Computed values

| formula | symmetry | functional | remark | mixing enthalpy with respect to Cm In₄TeSe₂S and Cm Ga₄TeSe₂S [meV per atom] |
|---|---|---|---|---|
| monoclinic InGa₃TeSe₂S | Cm, No. 8 | LDA | doubtful: it includes the strain energy of another functional's geometry | 5.451 |